We ran r2SCAN molecular dynamics on a recoil event initiated on the oxygen sublattice of HfO2 (monoclinic baddeleyite structure, axes a < b < c, β = 99°, bonded to 4 Hf, 192-atom cell at 0 K) (remark: this method missed its lab check in oxides) and found that its mean TDE (threshold displacement energy) for any persistent damage, from 6 random directions is 29.6 eV and its mean threshold displacement energy for a Frenkel pair, not necessarily of the struck atom, over 6 random directions is 29.6 eV.